Task: estimate the HSE result for UCuSb in #194.
Answer: calculated Eg 0.00 eV